DFT results

| Formula | Space group | Method | Formation energy from the elements [eV atom⁻¹] |
|---|---|---|---|
| BiSb3P4O4 | P1 | MACE-MPA-0+D3(BJ) (machine-learned potential) | -0.8 |
| Rh2NiZn4 | I4/mmm | r²SCAN+rVV10 | -0.3 |
| KNaSr2Br6 | R3 | MACE-MPA-0+D3(BJ) (machine-learned potential) | -2.2 |
| Ca3Bi2Se6 | R-3m | rVV10 | -1.3 |